We ran r²SCAN on GaP and found that its conduction-band density of states effective mass is 1.30 m0, its hole DOS mass is 1.39 m0 and its total dielectric constant (electronic + ionic) is 11.4. In experiments on GaP (F-43m), the static permittivity is 11.1 (cubic).